Relaxed structures from a DFT study of these cases:
- a 2-atom Fe cluster on Si(111), with one CH3 on each top Si atom
- a single Fe adatom on Si(111), with one CH3 on each top Si atom
- a 3-atom Fe cluster on Si(111), with one CH3 on each top Si atom
- a 4-atom Fe cluster on Si(111), with one CH3 on each top Si atom
- a 5-atom Fe cluster on Si(111), with one CH3 on each top Si atom
- a 6-atom Fe cluster on Si(111), with one CH3 on each top Si atom

They can include metastable forms and reference structures, such as a clean host or a free molecule. Learned potentials proposed many of the starting structures, and made any amorphous part.

A slab (C9Fe4H36Si54, net moment 6 μB), relaxed in r2SCAN+rVV10 with the first 27 atoms held:
103
Lattice="11.531 0 0 -5.7655 9.9861 0 0 0 29.4" pbc="T T F"
H 1.919 1.111 2
H 5.762 1.111 2
H 9.606 1.111 2
H -0.003 4.44 2
H 3.841 4.44 2
H 7.684 4.44 2
H -1.925 7.769 2
H 1.919 7.769 2
H 5.762 7.769 2
Si 1.919 1.111 3.496
Si 5.762 1.111 3.496
Si 9.606 1.111 3.496
Si -0.003 4.44 3.496
Si 3.841 4.44 3.496
Si 7.684 4.44 3.496
Si -1.925 7.769 3.496
Si 1.919 7.769 3.496
Si 5.762 7.769 3.496
Si 3.841 0.002 4.28
Si 7.684 0.002 4.28
Si 11.528 0.002 4.28
Si 1.919 3.33 4.28
Si 5.762 3.33 4.28
Si 9.606 3.33 4.28
Si -0.003 6.659 4.28
Si 3.841 6.659 4.28
Si 7.684 6.659 4.28
Si 3.831 0.018 6.646
Si 11.519 0.001 6.633
Si -1.906 3.318 6.638
Si 1.911 3.341 6.645
Si 5.762 3.275 6.607
Si -3.812 6.668 6.603
Si 0.006 6.655 6.631
Si 3.808 6.664 6.63
Si 1.934 9.973 6.636
Si 5.773 5.525 7.199
Si 7.699 2.212 7.405
Si -1.911 5.54 7.412
Si -3.864 8.874 7.412
Si -0.007 8.879 7.397
Si 0.011 2.206 7.458
Si 3.824 2.245 7.452
Si 1.902 5.546 7.488
Si 3.854 8.87 7.467
Si 5.711 5.638 9.47
Si 7.686 2.182 9.745
Si 0.016 8.901 9.735
Si 0.007 2.143 9.826
Si 3.805 2.254 9.811
Si -1.852 5.549 9.764
Si -3.922 8.834 9.766
Si 3.849 8.817 9.847
Si 1.817 5.541 9.876
Fe 7.624 6.607 10.293
Fe 3.826 6.548 10.354
Si 5.735 1.127 10.534
Si 1.956 1.022 10.587
Si 9.591 1.066 10.595
Si -0.057 4.351 10.642
Si -1.842 7.774 10.581
Si 7.675 4.333 10.656
Si 1.816 7.788 10.74
Si 3.725 4.308 11.019
Si 5.742 7.729 11.045
Fe 5.777 5.287 11.631
C 5.766 1.173 12.438
C 2.182 0.869 12.48
C 9.538 1.295 12.486
C -0.29 4.392 12.535
C -1.862 7.668 12.49
H 1.979 3.318 12.641
C 7.474 4.228 12.591
Fe 4.146 6.424 12.612
C 1.554 8.008 12.631
H 9.162 2.292 12.706
C 2.894 3.898 12.719
H 5.842 9.688 12.683
H 6.756 0.943 12.831
H 3.11 1.35 12.775
H 5.485 2.172 12.781
H -1.336 4.592 12.758
H -1.071 7.005 12.84
H -2.818 7.249 12.824
C 5.736 8.613 12.767
H -3.52 9.806 12.755
H 5.059 0.463 12.866
H 10.525 1.219 12.939
H 7.413 3.201 12.945
H 0.676 8.606 12.877
H 8.889 0.568 12.974
H -0.028 3.444 13.004
H 0.309 5.175 12.999
H -1.736 8.637 12.973
H 1.378 1.319 13.064
H 6.548 4.716 13.113
H 8.287 4.743 13.1
H 1.435 7.035 13.117
H 2.423 8.502 13.077
H 2.619 4.821 13.255
H 4.793 8.46 13.321
H 3.597 3.362 13.36
H 6.542 8.222 13.391

A slab (C9Fe4H36Si54, net moment 10 μB), relaxed in r2SCAN+rVV10 with the first 27 atoms held:
103
Lattice="11.531 0 0 -5.7655 9.9861 0 0 0 29.4" pbc="T T F"
H 1.919 1.111 2
H 5.762 1.111 2
H 9.606 1.111 2
H -0.003 4.44 2
H 3.841 4.44 2
H 7.684 4.44 2
H -1.925 7.769 2
H 1.919 7.769 2
H 5.762 7.769 2
Si 1.919 1.111 3.496
Si 5.762 1.111 3.496
Si 9.606 1.111 3.496
Si -0.003 4.44 3.496
Si 3.841 4.44 3.496
Si 7.684 4.44 3.496
Si -1.925 7.769 3.496
Si 1.919 7.769 3.496
Si 5.762 7.769 3.496
Si 3.841 0.002 4.28
Si 7.684 0.002 4.28
Si 11.528 0.002 4.28
Si 1.919 3.33 4.28
Si 5.762 3.33 4.28
Si 9.606 3.33 4.28
Si -0.003 6.659 4.28
Si 3.841 6.659 4.28
Si 7.684 6.659 4.28
Si 7.699 0.02 6.645
Si 11.517 0 6.634
Si 1.916 3.305 6.63
Si 5.807 3.285 6.629
Si 9.602 3.32 6.642
Si 3.827 6.65 6.634
Si -3.794 6.701 6.601
Si -0.072 6.702 6.608
Si -1.936 9.98 6.632
Si 5.852 5.54 7.272
Si 1.819 5.556 7.302
Si -0.009 2.215 7.442
Si -1.938 5.529 7.448
Si 0.005 8.91 7.421
Si 3.841 8.87 7.447
Si 3.865 2.19 7.462
Si 7.71 2.218 7.529
Si -3.866 8.892 7.45
Fe 3.828 4.526 8.269
Si 5.82 5.349 9.537
Si 1.801 5.581 9.632
Si 0.001 2.22 9.792
Si 3.834 2.218 9.824
Si -1.953 5.548 9.807
Si -3.848 8.864 9.809
Si 3.868 8.945 9.811
Si 0.002 8.952 9.765
Si 7.669 2.294 9.923
Fe 3.91 6.622 10.02
Si 1.916 1.11 10.59
Si 9.602 1.153 10.646
Si 0.003 4.444 10.567
Si -1.898 7.78 10.553
Si 1.876 7.792 10.591
Si 3.654 4.438 10.666
Si 5.829 7.729 10.696
Si 5.799 1.058 10.862
Fe 5.744 3.364 10.865
Si 7.815 4.488 10.971
Fe 5.559 5.521 11.759
C 0.321 4.456 12.443
C -2.022 7.732 12.45
C 9.698 1.045 12.54
C 1.918 1.179 12.488
C 1.91 7.638 12.49
H 1.395 4.318 12.6
C 5.882 7.743 12.647
C 5.779 0.473 12.679
H -2.909 7.164 12.729
H 10.399 0.267 12.843
H 2.087 2.205 12.819
C 8.481 4.498 12.772
H -2.053 4.921 12.839
H 2.564 6.807 12.763
H 0.064 9.38 12.78
H 2.711 0.558 12.905
H 0.968 0.843 12.905
H 0.045 5.407 12.898
H -1.163 7.243 12.91
H 0.927 7.456 12.922
H 2.309 8.551 12.937
H -2.108 8.73 12.875
H 8.721 0.804 12.961
H 10.032 1.986 12.977
C 5.513 3.561 12.968
H -0.206 3.659 12.965
H -4.809 8.353 12.986
H 4.954 8.148 13.052
H 4.872 0.826 13.171
H 6.617 0.915 13.22
H 4.595 3.007 13.172
H 8.499 3.476 13.154
H 6.033 6.777 13.201
H 7.83 5.069 13.437
H 6.333 3.105 13.522
H 5.334 4.526 13.51

A slab (C9Fe4H36Si54, net moment 14 μB), relaxed in r2SCAN+rVV10 with the first 27 atoms held:
103
Lattice="11.531 0 0 -5.7655 9.9861 0 0 0 29.4" pbc="T T F"
H 1.919 1.111 2
H 5.762 1.111 2
H 9.606 1.111 2
H -0.003 4.44 2
H 3.841 4.44 2
H 7.684 4.44 2
H -1.925 7.769 2
H 1.919 7.769 2
H 5.762 7.769 2
Si 1.919 1.111 3.496
Si 5.762 1.111 3.496
Si 9.606 1.111 3.496
Si -0.003 4.44 3.496
Si 3.841 4.44 3.496
Si 7.684 4.44 3.496
Si -1.925 7.769 3.496
Si 1.919 7.769 3.496
Si 5.762 7.769 3.496
Si 3.841 0.002 4.28
Si 7.684 0.002 4.28
Si 11.528 0.002 4.28
Si 1.919 3.33 4.28
Si 5.762 3.33 4.28
Si 9.606 3.33 4.28
Si -0.003 6.659 4.28
Si 3.841 6.659 4.28
Si 7.684 6.659 4.28
Si 3.835 0.006 6.631
Si 7.681 0.006 6.633
Si 11.527 0.004 6.632
Si 1.915 3.329 6.632
Si 5.759 3.332 6.633
Si 9.603 3.332 6.634
Si -0.009 6.66 6.633
Si 3.838 6.66 6.633
Si 7.681 6.661 6.633
Si -0.01 2.223 7.429
Si 3.835 2.224 7.429
Si 7.678 2.226 7.43
Si 1.912 5.549 7.42
Si -1.932 5.552 7.429
Si 5.758 5.552 7.425
Si -3.851 8.882 7.426
Si -0.011 8.883 7.42
Si 3.836 8.882 7.421
Si -0.008 2.226 9.783
Si 3.833 2.226 9.783
Si 7.679 2.231 9.784
Si 1.91 5.541 9.771
Si -1.933 5.553 9.784
Si 5.759 5.556 9.777
Si -3.85 8.887 9.779
Si -0.022 8.894 9.772
Si 3.848 8.894 9.773
Si 1.909 7.777 10.513
Si 1.91 1.118 10.586
Si 5.756 1.123 10.583
Si 9.597 1.122 10.584
Si -0.016 4.444 10.585
Si 3.836 4.448 10.574
Si 7.673 4.449 10.588
Si -1.935 7.772 10.582
Si 5.759 7.775 10.572
C 1.875 7.756 12.444
C 1.903 1.113 12.49
C 5.744 1.121 12.489
C 9.586 1.102 12.488
C -0.023 4.427 12.489
C 3.825 4.455 12.481
C 7.661 4.45 12.493
C -1.934 7.77 12.489
C 5.758 7.776 12.474
H 2.469 6.89 12.782
H 0.835 7.655 12.777
H 2.313 8.689 12.83
H 2.501 0.289 12.882
H 6.357 0.312 12.89
H 10.179 0.272 12.878
H 0.888 1.003 12.878
H 4.73 0.998 12.874
H 8.572 0.994 12.878
H 2.313 2.044 12.887
H 9.999 2.026 12.895
H 6.139 2.059 12.882
H 0.576 3.601 12.875
H 4.415 3.629 12.884
H 8.248 3.62 12.889
H -1.039 4.311 12.872
H 2.808 4.362 12.868
H 6.646 4.361 12.884
H 0.385 5.349 12.907
H 4.253 5.384 12.871
H 8.086 5.377 12.885
H -1.346 6.937 12.88
H 6.356 6.955 12.874
H -2.948 7.673 12.882
H 4.748 7.659 12.878
H -1.514 8.698 12.882
H 6.165 8.707 12.871
Fe 2.116 7.572 14.795
Fe 3.419 5.831 15.501
Fe 4.147 8.199 15.63
Fe 5.442 6.462 16.179

A slab (C9Fe4H36Si54, net moment 14 μB), relaxed in r2SCAN+rVV10 with the first 27 atoms held:
103
Lattice="11.531 0 0 -5.7655 9.9861 0 0 0 29.4" pbc="T T F"
H 1.919 1.111 2
H 5.762 1.111 2
H 9.606 1.111 2
H -0.003 4.44 2
H 3.841 4.44 2
H 7.684 4.44 2
H -1.925 7.769 2
H 1.919 7.769 2
H 5.762 7.769 2
Si 1.919 1.111 3.496
Si 5.762 1.111 3.496
Si 9.606 1.111 3.496
Si -0.003 4.44 3.496
Si 3.841 4.44 3.496
Si 7.684 4.44 3.496
Si -1.925 7.769 3.496
Si 1.919 7.769 3.496
Si 5.762 7.769 3.496
Si 3.841 0.002 4.28
Si 7.684 0.002 4.28
Si 11.528 0.002 4.28
Si 1.919 3.33 4.28
Si 5.762 3.33 4.28
Si 9.606 3.33 4.28
Si -0.003 6.659 4.28
Si 3.841 6.659 4.28
Si 7.684 6.659 4.28
Si 3.84 0.002 6.631
Si 7.682 -0.001 6.629
Si 11.527 0.001 6.63
Si 1.919 3.33 6.63
Si 5.759 3.33 6.63
Si 9.606 3.33 6.63
Si -3.847 6.662 6.63
Si -0.001 6.66 6.629
Si 3.84 6.66 6.627
Si -0.003 2.221 7.412
Si 3.839 2.22 7.418
Si 7.682 2.22 7.408
Si 1.921 5.55 7.412
Si -1.925 5.551 7.408
Si 5.761 5.551 7.408
Si -3.848 8.88 7.416
Si -0.005 8.878 7.416
Si 3.84 8.877 7.412
Si -0.002 2.22 9.761
Si 3.836 2.22 9.77
Si 7.678 2.213 9.757
Si -1.918 5.559 9.757
Si 1.921 5.554 9.762
Si 5.748 5.559 9.759
Si -3.848 8.883 9.769
Si -0.005 8.88 9.768
Si 3.836 8.877 9.762
Si 9.605 1.111 10.542
Si 0 4.441 10.541
Si 7.68 4.445 10.502
Si 1.914 1.114 10.565
Si 5.757 1.111 10.562
Si 3.837 4.439 10.559
Si -1.928 7.773 10.561
Si 1.916 7.771 10.56
Si 5.76 7.776 10.558
C 9.598 1.097 12.449
C 0.021 4.447 12.446
C 7.686 4.436 12.433
C 1.906 1.12 12.471
C 5.761 1.099 12.468
C 3.857 4.44 12.466
C -1.936 7.764 12.466
C 1.916 7.764 12.466
C 5.759 7.773 12.464
H 10.189 0.269 12.842
H 8.579 0.996 12.831
H 0.636 3.637 12.84
H 8.283 3.564 12.754
H 6.662 4.343 12.811
H 0.416 5.389 12.831
H 8.143 5.365 12.801
H 2.498 0.295 12.87
H 6.342 0.26 12.853
H 0.891 1.025 12.864
H 4.746 1.008 12.859
H 2.324 2.05 12.861
H 6.194 2.013 12.881
H 10.023 2.022 12.856
H 4.464 3.619 12.851
H -0.99 4.316 12.853
H 2.851 4.326 12.873
H 4.268 5.375 12.853
H -1.348 6.936 12.867
H 2.509 6.934 12.855
H 6.369 6.957 12.859
H -2.951 7.667 12.856
H 0.903 7.662 12.857
H 4.748 7.655 12.857
H -1.518 8.691 12.864
H 2.336 8.69 12.863
H 6.163 8.707 12.858
Fe 8.191 4.186 14.816
Fe 9.143 2.198 15.418
Fe -1.14 4.346 15.422
Fe -0.25 2.394 16.029

A slab (C9Fe4H36Si54, net moment 4 μB), relaxed in r2SCAN+rVV10 with the first 27 atoms held:
103
Lattice="11.531 0 0 -5.7655 9.9861 0 0 0 29.4" pbc="T T F"
H 1.919 1.111 2
H 5.762 1.111 2
H 9.606 1.111 2
H -0.003 4.44 2
H 3.841 4.44 2
H 7.684 4.44 2
H -1.925 7.769 2
H 1.919 7.769 2
H 5.762 7.769 2
Si 1.919 1.111 3.496
Si 5.762 1.111 3.496
Si 9.606 1.111 3.496
Si -0.003 4.44 3.496
Si 3.841 4.44 3.496
Si 7.684 4.44 3.496
Si -1.925 7.769 3.496
Si 1.919 7.769 3.496
Si 5.762 7.769 3.496
Si 3.841 0.002 4.28
Si 7.684 0.002 4.28
Si 11.528 0.002 4.28
Si 1.919 3.33 4.28
Si 5.762 3.33 4.28
Si 9.606 3.33 4.28
Si -0.003 6.659 4.28
Si 3.841 6.659 4.28
Si 7.684 6.659 4.28
Si 0.003 0.002 6.637
Si 1.89 3.319 6.619
Si 5.787 3.312 6.619
Si 9.603 3.336 6.637
Si -3.814 6.68 6.619
Si -0.038 6.678 6.619
Si 3.845 6.69 6.619
Si -1.924 9.949 6.619
Si 1.915 9.982 6.637
Si -0.028 2.211 7.438
Si 3.832 2.158 7.37
Si 7.705 2.204 7.438
Si -1.926 5.54 7.426
Si 1.868 5.588 7.369
Si 5.821 5.573 7.37
Si -3.854 8.884 7.426
Si 0.006 8.882 7.426
Si 3.845 8.905 7.438
Fe 3.84 4.44 7.914
Fe 1.853 3.308 9.127
Fe 5.814 3.283 9.128
Fe 3.857 6.727 9.127
Si 3.838 2.134 9.729
Si 1.845 5.595 9.729
Si 5.839 5.59 9.729
Si -0.068 2.179 9.799
Si 7.754 2.186 9.799
Si -1.921 5.545 9.767
Si -3.852 8.877 9.767
Si -0.001 8.883 9.767
Si 3.836 8.956 9.799
Si 3.841 4.44 10.392
Si 1.911 1.093 10.57
Si 5.808 1.1 10.566
Si -0.036 4.406 10.566
Si 7.705 4.443 10.57
Si -1.925 7.769 10.553
Si 1.907 7.784 10.57
Si 5.749 7.814 10.566
Si 9.606 1.111 10.673
C 3.841 4.44 12.304
C 1.918 1.146 12.473
C 5.764 1.136 12.469
C 0.018 4.426 12.469
C 7.655 4.422 12.473
C -1.925 7.769 12.459
C 1.949 7.752 12.473
C 5.74 7.757 12.469
C 9.606 1.111 12.566
H 4.348 3.554 12.689
H 2.819 4.443 12.688
H 4.354 5.323 12.689
H 4.742 1.068 12.845
H 2.365 2.073 12.834
H 6.628 4.347 12.834
H 0.469 5.346 12.845
H 2.528 6.901 12.834
H 6.31 6.907 12.845
H -1.289 6.972 12.849
H -2.933 7.617 12.849
H -1.553 8.718 12.849
H 2.498 0.312 12.873
H 6.327 0.291 12.872
H 10.22 0.295 12.95
H 8.592 0.987 12.949
H 0.906 1.077 12.878
H 6.208 2.054 12.857
H 10.006 2.051 12.949
H 0.591 3.583 12.857
H 8.219 3.58 12.879
H -0.996 4.36 12.871
H 8.088 5.341 12.873
H 0.937 7.666 12.873
H 4.723 7.683 12.857
H 2.394 8.662 12.878
H 6.19 8.668 12.871

A slab (C9Fe4H36Si54), relaxed in r2SCAN+rVV10 with the first 27 atoms held:
103
Lattice="11.531 0 0 -5.7655 9.9861 0 0 0 29.4" pbc="T T F"
H 1.919 1.111 2
H 5.762 1.111 2
H 9.606 1.111 2
H -0.003 4.44 2
H 3.841 4.44 2
H 7.684 4.44 2
H -1.925 7.769 2
H 1.919 7.769 2
H 5.762 7.769 2
Si 1.919 1.111 3.496
Si 5.762 1.111 3.496
Si 9.606 1.111 3.496
Si -0.003 4.44 3.496
Si 3.841 4.44 3.496
Si 7.684 4.44 3.496
Si -1.925 7.769 3.496
Si 1.919 7.769 3.496
Si 5.762 7.769 3.496
Si 3.841 0.002 4.28
Si 7.684 0.002 4.28
Si 11.528 0.002 4.28
Si 1.919 3.33 4.28
Si 5.762 3.33 4.28
Si 9.606 3.33 4.28
Si -0.003 6.659 4.28
Si 3.841 6.659 4.28
Si 7.684 6.659 4.28
Si 0.043 0.036 6.62
Si 7.688 0.037 6.614
Si 1.916 3.306 6.619
Si 5.757 3.319 6.629
Si 9.604 3.321 6.631
Si -3.842 6.66 6.633
Si -0.053 6.671 6.613
Si 3.855 6.691 6.634
Si -1.966 9.955 6.61
Si 0.002 2.238 7.424
Si 3.834 2.153 7.384
Si 7.679 2.229 7.426
Si -1.948 5.522 7.428
Si 5.786 5.546 7.424
Si 1.888 5.565 7.369
Si -3.859 8.857 7.434
Si -0.042 8.921 7.376
Si 3.906 8.952 7.392
Fe 1.93 7.896 8.036
Fe 3.755 4.369 8.112
Fe 0.024 6.511 9.039
Fe 3.978 6.721 9.115
Si 0.004 8.879 9.745
Si 0.029 2.226 9.762
Si 3.857 2.193 9.752
Si 7.701 2.194 9.763
Si -1.981 5.486 9.783
Si 1.984 5.491 9.766
Si 5.849 5.528 9.795
Si -3.82 8.862 9.772
Si 3.89 8.964 9.767
Si 1.94 1.101 10.545
Si 5.784 1.098 10.535
Si -0.023 4.427 10.544
Si -1.903 7.739 10.541
Si 1.968 7.773 10.502
Si 9.64 1.154 10.576
Si 3.881 4.401 10.576
Si 7.685 4.376 10.611
Si 5.806 7.768 10.575
C 5.771 1.077 12.438
C 0.03 4.482 12.448
C -1.87 7.727 12.448
C 1.962 7.719 12.41
C 1.935 1.108 12.451
C 9.628 1.127 12.477
C 3.898 4.436 12.481
C 7.704 4.41 12.509
C 5.753 7.753 12.48
H 1.31 0.302 12.84
H 5.146 0.266 12.814
H 8.998 0.316 12.848
H 6.78 0.936 12.831
H 2.943 0.973 12.846
H 5.38 2.016 12.833
H 1.546 2.053 12.835
H 1.055 4.428 12.817
H -0.423 5.396 12.832
H 3.483 5.376 12.846
H 1.405 6.857 12.782
H -0.849 7.648 12.824
H 2.986 7.656 12.783
H 1.505 8.624 12.814
H -2.3 8.654 12.833
H 10.635 0.983 12.872
H 9.24 2.066 12.876
H -0.521 3.634 12.861
H 3.293 3.617 12.874
H 7.121 3.586 12.923
H 4.914 4.33 12.868
H 8.727 4.323 12.88
H 7.287 5.347 12.883
H -2.45 6.895 12.852
H 5.21 6.883 12.852
H 6.77 7.708 12.877
H 5.276 8.649 12.881

A slab (C9Fe4H36Si54), relaxed in r2SCAN+rVV10 with the first 27 atoms held:
103
Lattice="11.531 0 0 -5.7655 9.9861 0 0 0 29.4" pbc="T T F"
H 1.919 1.111 2
H 5.762 1.111 2
H 9.606 1.111 2
H -0.003 4.44 2
H 3.841 4.44 2
H 7.684 4.44 2
H -1.925 7.769 2
H 1.919 7.769 2
H 5.762 7.769 2
Si 1.919 1.111 3.496
Si 5.762 1.111 3.496
Si 9.606 1.111 3.496
Si -0.003 4.44 3.496
Si 3.841 4.44 3.496
Si 7.684 4.44 3.496
Si -1.925 7.769 3.496
Si 1.919 7.769 3.496
Si 5.762 7.769 3.496
Si 3.841 0.002 4.28
Si 7.684 0.002 4.28
Si 11.528 0.002 4.28
Si 1.919 3.33 4.28
Si 5.762 3.33 4.28
Si 9.606 3.33 4.28
Si -0.003 6.659 4.28
Si 3.841 6.659 4.28
Si 7.684 6.659 4.28
Si 3.892 0.025 6.62
Si 7.66 0.011 6.619
Si 1.923 3.335 6.633
Si 5.714 3.311 6.611
Si 9.594 3.331 6.63
Si -3.814 6.646 6.614
Si 3.826 6.61 6.612
Si -0.013 6.663 6.631
Si -5.736 9.984 6.633
Si 0.006 2.243 7.424
Si 3.816 2.222 7.435
Si 7.623 2.249 7.385
Si -1.921 5.542 7.426
Si 1.883 5.545 7.428
Si 5.781 5.495 7.376
Si 3.836 8.844 7.367
Si -3.751 8.899 7.393
Si 0.013 8.874 7.424
Fe 5.879 7.714 8.036
Fe 9.5 1.074 8.116
Fe 3.723 6.756 9.034
Fe 0.123 0.09 9.113
Si 5.769 5.559 9.745
Si 0.021 2.308 9.796
Si 3.84 2.255 9.772
Si 7.669 2.251 9.751
Si 1.836 5.535 9.782
Si -1.939 5.58 9.763
Si -3.747 8.88 9.769
Si 0.017 8.906 9.763
Si 3.822 8.964 9.765
Si 5.764 1.137 10.545
Si 3.828 4.478 10.539
Si 7.686 4.466 10.534
Si 1.897 7.761 10.544
Si 5.79 7.811 10.504
Si 1.94 1.151 10.576
Si 9.594 1.168 10.576
Si -0.057 4.475 10.611
Si -1.87 7.779 10.578
C 3.832 4.513 12.446
C 7.66 4.466 12.438
C 1.969 7.778 12.448
C 5.737 7.836 12.411
C 1.9 1.115 12.482
C 5.768 1.13 12.45
C 9.63 1.161 12.481
C -0.02 4.473 12.509
C -1.901 7.782 12.479
H 6.393 0.322 12.835
H 10.237 0.331 12.845
H 4.757 0.989 12.84
H 6.153 2.071 12.846
H 4.421 3.679 12.832
H 8.276 3.656 12.834
H 6.644 4.332 12.814
H 2.821 4.425 12.85
H 4.271 5.438 12.823
H 8.043 5.409 12.831
H 2.537 6.93 12.833
H 6.295 6.99 12.818
H -2.919 7.646 12.849
H 4.712 7.781 12.78
H 2.431 8.695 12.817
H 6.19 8.755 12.785
H 2.442 0.257 12.884
H 8.618 1.044 12.871
H 0.875 1.074 12.853
H 2.364 2.021 12.878
H 10.045 2.092 12.87
H 0.584 3.645 12.883
H -1.026 4.377 12.92
H 0.412 5.404 12.882
H -1.284 6.975 12.879
H 0.959 7.721 12.859
H -1.52 8.725 12.873

A slab (C9Fe4H36Si54, net moment 1.4 μB), relaxed in PBEsol with the first 27 atoms held:
103
Lattice="11.531 0 0 -5.7655 9.9861 0 0 0 29.4" pbc="T T F"
H 1.919 1.111 2
H 5.762 1.111 2
H 9.606 1.111 2
H -0.003 4.44 2
H 3.841 4.44 2
H 7.684 4.44 2
H -1.925 7.769 2
H 1.919 7.769 2
H 5.762 7.769 2
Si 1.919 1.111 3.496
Si 5.762 1.111 3.496
Si 9.606 1.111 3.496
Si -0.003 4.44 3.496
Si 3.841 4.44 3.496
Si 7.684 4.44 3.496
Si -1.925 7.769 3.496
Si 1.919 7.769 3.496
Si 5.762 7.769 3.496
Si 3.841 0.002 4.28
Si 7.684 0.002 4.28
Si 11.528 0.002 4.28
Si 1.919 3.33 4.28
Si 5.762 3.33 4.28
Si 9.606 3.33 4.28
Si -0.003 6.659 4.28
Si 3.841 6.659 4.28
Si 7.684 6.659 4.28
Si 0.047 0.009 6.6
Si 7.739 0.042 6.6
Si 3.708 0.055 6.592
Si -1.857 3.349 6.627
Si 5.761 3.33 6.639
Si 1.901 3.386 6.589
Si 7.648 6.615 6.639
Si -0.07 6.905 6.611
Si 3.72 6.584 6.708
Si -0.054 9.121 7.302
Si 0.047 2.215 7.426
Si 3.883 2.212 7.412
Si 7.742 2.258 7.425
Si 1.659 5.544 7.447
Si -1.877 5.567 7.414
Si -3.869 8.82 7.436
Si 3.941 8.872 7.368
Si 5.747 5.55 7.591
Fe 3.619 4.432 7.821
Fe 1.924 7.832 7.874
Fe 0.331 6.243 9.225
Fe 4.107 6.465 9.37
Si 2.281 5.023 9.643
Si 0.181 8.739 9.552
Si -1.782 5.442 9.739
Si 4.017 8.764 9.656
Si 0.105 2.118 9.765
Si 7.84 2.051 9.756
Si 4.03 2.239 9.777
Si -3.695 8.839 9.77
Si 6.227 5.473 9.864
Si 2.102 7.37 10.28
Si 5.916 0.934 10.499
Si 2.088 1.099 10.529
Si -1.742 7.647 10.458
Si 9.746 0.934 10.562
Si 0.241 4.323 10.567
Si 5.954 7.655 10.615
Si 8.012 4.207 10.67
Si 4.296 4.426 10.709
C 2.048 7.585 12.174
C 5.911 0.954 12.403
C 2.077 1.101 12.435
C -1.668 7.705 12.362
C 9.72 0.95 12.463
C 0.181 4.36 12.471
C 5.901 7.725 12.515
H 1.468 8.473 12.471
C 7.991 4.278 12.567
C 4.159 4.398 12.609
H 1.58 6.7 12.636
H 3.072 7.687 12.568
H -0.637 7.593 12.728
H -2.067 8.662 12.735
H 5.206 0.213 12.811
H 1.394 0.329 12.825
H 6.912 0.725 12.801
H 3.084 0.896 12.831
H 5.615 1.95 12.773
H 9.349 1.918 12.835
H 1.752 2.079 12.823
H -0.335 5.264 12.833
H -2.277 6.894 12.792
H 9.067 0.156 12.856
H 10.733 0.798 12.868
H -0.351 3.477 12.86
H 3.545 3.546 12.939
H 1.199 4.356 12.892
H 7.613 5.255 12.905
H 5.357 6.858 12.92
H 6.927 7.708 12.918
H 5.407 8.639 12.88
H 7.337 3.491 12.975
H 9.002 4.138 12.98
H 3.686 5.328 12.964
H 5.152 4.316 13.077

A slab (C9Fe4H36Si54, net moment 1.4 μB), relaxed in rev-vdW-DF2 with the first 27 atoms held:
103
Lattice="11.531 0 0 -5.7655 9.9861 0 0 0 29.4" pbc="T T F"
H 1.919 1.111 2
H 5.762 1.111 2
H 9.606 1.111 2
H -0.003 4.44 2
H 3.841 4.44 2
H 7.684 4.44 2
H -1.925 7.769 2
H 1.919 7.769 2
H 5.762 7.769 2
Si 1.919 1.111 3.496
Si 5.762 1.111 3.496
Si 9.606 1.111 3.496
Si -0.003 4.44 3.496
Si 3.841 4.44 3.496
Si 7.684 4.44 3.496
Si -1.925 7.769 3.496
Si 1.919 7.769 3.496
Si 5.762 7.769 3.496
Si 3.841 0.002 4.28
Si 7.684 0.002 4.28
Si 11.528 0.002 4.28
Si 1.919 3.33 4.28
Si 5.762 3.33 4.28
Si 9.606 3.33 4.28
Si -0.003 6.659 4.28
Si 3.841 6.659 4.28
Si 7.684 6.659 4.28
Si 0.052 0.003 6.615
Si 7.733 0.033 6.61
Si 3.727 0.062 6.61
Si -1.857 3.336 6.641
Si 1.897 3.383 6.601
Si -0.09 6.888 6.609
Si 5.772 3.331 6.651
Si 3.719 6.585 6.707
Si 7.647 6.623 6.653
Si -0.059 9.091 7.348
Si 7.743 2.245 7.449
Si -1.889 5.557 7.432
Si 3.94 8.875 7.399
Si 0.05 2.206 7.453
Si 3.895 2.219 7.454
Si 1.639 5.531 7.49
Si -3.854 8.826 7.462
Si 5.75 5.554 7.621
Fe 3.617 4.449 7.844
Fe 1.931 7.805 7.89
Fe 0.348 6.242 9.297
Fe 4.1 6.447 9.453
Si 0.175 8.738 9.615
Si 2.283 5.021 9.697
Si 4.023 8.752 9.706
Si 0.111 2.112 9.806
Si 7.846 2.052 9.792
Si 4.041 2.214 9.836
Si -1.778 5.45 9.774
Si -3.697 8.833 9.809
Si 6.217 5.462 9.913
Si 2.105 7.382 10.364
Si -1.75 7.651 10.525
Si 5.933 0.931 10.559
Si 9.748 0.928 10.606
Si 2.089 1.083 10.582
Si 0.243 4.311 10.627
Si 8.015 4.21 10.706
Si 5.967 7.65 10.682
Si 4.292 4.397 10.783
C 2.051 7.588 12.271
C -1.695 7.684 12.439
C 9.722 0.944 12.517
C 5.928 0.953 12.473
C 2.071 1.079 12.497
C 0.181 4.338 12.541
C 7.987 4.273 12.612
C 5.926 7.712 12.594
H 1.442 8.45 12.578
C 4.143 4.37 12.691
H 1.618 6.686 12.731
H 3.069 7.722 12.665
H 5.62 1.942 12.841
H -0.669 7.562 12.813
H -2.091 8.634 12.823
H 9.086 0.139 12.911
H 5.23 0.208 12.879
H 1.39 0.307 12.885
H 6.927 0.735 12.875
H 10.736 0.811 12.921
H 3.075 0.875 12.897
H 9.334 1.901 12.891
H 1.744 2.053 12.889
H -0.321 3.441 12.931
H -0.356 5.224 12.907
H -2.309 6.872 12.855
H 3.563 3.497 13.022
H 7.329 3.489 13.013
H 8.992 4.128 13.033
H 1.199 4.362 12.958
H 7.611 5.248 12.954
H 3.632 5.279 13.042
H 5.391 6.841 12.997
H 6.951 7.703 12.995
H 5.426 8.617 12.965
H 5.133 4.329 13.169
